{"formula": "NaNdSe₂ (sodium neodymium selenide)", "sg": "R3̄m", "xc": "HSE", "max. atomic spin moment m_s [μB]": 2.995}